Simulation summary

| compound | case | theory | remark | result |
|---|---|---|---|---|
| gallium zinc oxide (amorphous, 1 Ga per 1 Zn) | Zn atom (bonded to 5 O; 3.94 Å from the defect) at an O vacancy (charge 0; the missing O was bonded to 2 Ga and 1 Zn; nearest metals Ga at 1.5 Å, Ga at 1.6 Å, Zn at 2.3 Å, Zn at 3.3 Å and Ga at 3.6 Å) | LAK on r2SCAN geometries | such values missed their lab check; a learned potential made the glass | nuclear quadrupole coupling constant C_Q of ⁶⁷Zn -9.9 MHz |
| gallium zinc oxide (amorphous, 1 Ga per 2 Zn) | Zn atom (bonded to 4 O; 3.65 Å from the defect) at an O vacancy with one H 4.0 Å away (charge -1; as H on metal; the missing O was bonded to 1 Ga and 2 Zn; the metals nearest to the vacant site are Zn at 1.4 Å, Zn at 1.7 Å, Ga at 2.1 Å, Ga at 3.1 Å and Zn at 3.2 Å) | HSE06 on r2SCAN geometries | such values missed their lab check; a learned potential made the glass; metals trap two of the electrons, and in HSE06 such forms are almost never as stable as charge +1 | nuclear quadrupole coupling constant C_Q of ⁶⁷Zn 19.8 MHz |
| amorphous In-Ga-Zn oxide (In:Ga:Zn = 1:3:2) | Zn atom (bonded to 4 O; 3.41 Å from the defect) at interstitial H (charge -1; as H on metal; nearest metals In at 1.9 Å, Ga at 1.9 Å, Zn at 2.0 Å, Ga at 3.1 Å and Ga at 3.3 Å) | LAK on r2SCAN geometries | such values missed their lab check; a learned potential made the glass; usually not the lowest form at this charge | nuclear quadrupole coupling constant C_Q of ⁶⁷Zn 25.6 MHz |
| In-Ga-Zn oxide (amorphous, 2:1:3 metal atomic ratio) | Zn atom (bonded to 4 O; 3.83 Å from the defect) at interstitial H (charge -1; as a hydroxyl; nearest metals Zn at 2.3 Å, Zn at 2.4 Å, Ga at 2.7 Å, Zn at 2.9 Å and Ga at 3.0 Å) | HSE06 on r2SCAN geometries | such values missed their lab check; a learned potential made the glass; it may ionize in a larger cell; metals trap two of the electrons, and in HSE06 such forms are almost never as stable as charge +1; the sign means little, as η is near 1 | nuclear quadrupole coupling constant C_Q of ⁶⁷Zn -24.1 MHz |
| In-Ga-Zn oxide (amorphous, 5:1:6 metal atomic ratio) | Zn atom (bonded to 4 O; 2.59 Å from the defect) at an O vacancy with one H 3.7 Å away (charge -1; as H on metal; the missing O was bonded to 2 In and 2 Zn; the metals nearest to the vacant site are Zn at 1.8 Å, In at 2.0 Å, Zn at 2.3 Å, In at 2.7 Å and In at 3.4 Å) | DFT-r2SCAN | such values missed their lab check; a learned potential made the glass; it may ionize in a larger cell; metals trap two of the electrons, and in HSE06 such forms are almost never as stable as charge +1 | nuclear quadrupole coupling constant C_Q of ⁶⁷Zn 21.0 MHz; EFG asymmetry parameter η 0.55 |
| gallium zinc oxide (amorphous, 1 Ga per 5 Zn) | Zn atom (bonded to 4 O; 2.70 Å from the defect) at interstitial H (charge -1; as H on metal; nearest metals Zn at 1.5 Å, Zn at 2.0 Å, Zn at 2.7 Å, Zn at 2.8 Å and Zn at 3.0 Å) | LAK on r2SCAN geometries | such values missed their lab check; a learned potential made the glass; usually not the lowest form at this charge | nuclear quadrupole coupling constant C_Q of ⁶⁷Zn 16.7 MHz |
| indium zinc oxide (amorphous, 1 In per 5 Zn) | Zn atom (bonded to 4 O; 3.61 Å from the defect) at an O vacancy holding two H (charge +2; as one H on metal and a hydroxyl; the missing O was bonded to 2 In and 2 Zn; nearest metals Zn at 1.9 Å, Zn at 1.9 Å, In at 2.6 Å, In at 2.9 Å and Zn at 3.3 Å) | HSE06 on r2SCAN geometries | such values missed their lab check; a learned potential made the glass | nuclear quadrupole coupling constant C_Q of ⁶⁷Zn -10.8 MHz |
| indium zinc oxide (amorphous, 1 In per 3 Zn) | Zn atom (bonded to 4 O at 1.88 to 2.04 Å), pristine, quenched model 6 | r2SCAN with semicore states | such values missed their lab check; a learned potential made the glass | nuclear quadrupole coupling constant C_Q of ⁶⁷Zn 16.2 MHz |
| low-density non-crystalline InGaZnO₄ (mass density 5.24 g/cm³) | Zn atom (bonded to 4 O; 3.10 Å from the defect) at interstitial H (charge -1; as a hydroxyl; nearest metals Zn at 2.5 Å, Zn at 2.6 Å, In at 2.8 Å, Ga at 2.9 Å and Zn at 3.1 Å) | DFT-r2SCAN | such values missed their lab check; a learned potential made the glass; the structure isn't a minimum in HSE06; metals trap two of the electrons, and in HSE06 such forms are almost never as stable as charge +1 | nuclear quadrupole coupling constant C_Q of ⁶⁷Zn 12.3 MHz; EFG asymmetry parameter η 0.56 |
| indium zinc oxide (amorphous, 1 In per 1 Zn) | Zn atom (bonded to 4 O at 1.95 to 2.10 Å), pristine, quenched model 7 | LAK on r2SCAN geometries | such values missed their lab check; a learned potential made the glass | nuclear quadrupole coupling constant C_Q of ⁶⁷Zn -18.5 MHz |
| gallium zinc oxide (amorphous, 2 Ga per 1 Zn) | Zn atom (bonded to 4 O and 1 H; to 5 O without the defect; 1.92 Å from the defect) at an O vacancy holding one H (charge +1; as H on metal; the missing O was bonded to 2 Ga and 1 Zn; nearest metals Ga at 1.7 Å, Zn at 2.0 Å, Ga at 2.5 Å, Zn at 2.9 Å and Ga at 3.1 Å) | LAK on r2SCAN geometries | such values missed their lab check; a learned potential made the glass; includes a lasting rearrangement of the glass | nuclear quadrupole coupling constant C_Q of ⁶⁷Zn 22.3 MHz |
| indium zinc oxide (amorphous, 1 In per 2 Zn) | Zn atom (bonded to 4 O; 3.92 Å from the defect) at an O vacancy (charge 0; the missing O was bonded to 2 In and 1 Zn; nearest metals Zn at 1.6 Å, In at 1.7 Å, In at 1.8 Å, In at 3.3 Å and Zn at 3.6 Å) | DFT-r2SCAN | such values missed their lab check; a learned potential made the glass | nuclear quadrupole coupling constant C_Q of ⁶⁷Zn 16.5 MHz; EFG asymmetry parameter η 0.66 |
| amorphous In-Ga-Zn oxide (In:Ga:Zn = 3:2:1) | Zn atom (bonded to 5 O at 1.91 to 2.22 Å), defect-free, quenched sample 7 | LAK on r2SCAN geometries | such values missed their lab check; a learned potential made the glass | nuclear quadrupole coupling constant C_Q of ⁶⁷Zn 21.9 MHz |
| In-Ga-Zn oxide (amorphous, 1:3:6 metal atomic ratio) | Zn atom (bonded to 4 O; 3.70 Å from the defect) at interstitial H (charge +1; as a hydroxyl; nearest metals Zn at 2.5 Å, Zn at 2.5 Å, Zn at 2.6 Å, Ga at 3.1 Å and In at 3.6 Å) | LAK on r2SCAN geometries | such values missed their lab check; a learned potential made the glass; includes a lasting rearrangement of the glass | nuclear quadrupole coupling constant C_Q of ⁶⁷Zn 29.2 MHz |
| indium zinc oxide (amorphous, 2 In per 1 Zn) | Zn atom (bonded to 4 O at 1.95 to 2.03 Å), pristine, quenched model 3 | LAK on r2SCAN geometries | such values missed their lab check; a learned potential made the glass | nuclear quadrupole coupling constant C_Q of ⁶⁷Zn -8.4 MHz |